Simulation summary

At the PBEsol on HSE06 geometries level, the hydrogen interstitial complexed with scandium replacing zirconium in monoclinic O₂Zr (charge state +1, total spin 1/2, approximate point group C1) (remark: a lower, rearranged state exists) shows a total hydrogen spin population of 0.00 electrons, a total oxygen spin population of 1.05 electrons, a total scandium spin population of -0.01 electrons and a total zirconium spin population of -0.04 electrons.
According to PBEsol on HSE06 geometries, the hydrogen interstitial complexed with yttrium replacing zirconium in HfO₄Zr [#7] (ferroelectric orthorhombic phase with alternating (001) planes of Hf and Zr, q = -1, S = 1/2, near-C1 symmetry) (remark: this charge is never the stable one) has a total hydrogen spin population of 0.19 electrons, a total hafnium spin population of 0.11 electrons, a total oxygen spin population of 0.28 electrons, a total yttrium spin population of 0.00 electrons and a total zirconium spin population of 0.42 electrons.